DFT results

Formula & System & Method & d_min(O_ads-Pd_surf) [Å] & Largest change in C-O bond length on adsorption [Å] & Largest change in C-H bond length on adsorption [Å] \\
\hline
Si(OEt)4 adsorbed on bare Pd(111) & coverage 0.95 per nm², intact & r²SCAN+rVV10 & 2.47 & 0.018 & 0.010 \\